Calculated properties

- zinc-blende gallium antimonide [F-43m], vanadium substituting for gallium, spin magnetic moments of 2 and 3 μB in charge states 0 and -1, respectively: HISS + one-dimensional multiphonon theory with HSE06 coupling (remark: from an extrapolated curve; such values missed their lab check badly, and real capture can be far faster) electron capture cross-section σn at 300 K via direct multiphonon emission, defect charge q = 0 before capture 1.2e-24 cm²
- bare (100) surface of TiN, ordered monolayer of the sulfonic acid C10H5F17O3S (R-SO3H → RSO3* + ½ H2, R = 1H,1H,2H,2H-perfluorodecyl), packing density 3.2 molecules/nm², 2 per supercell: optB88-vdW on rev-vdW-DF2 geometries (remark: this kind of calculation missed its lab check; such changes were mostly too negative; noisy by about 0.05 eV) ΔΦ 2.18 eV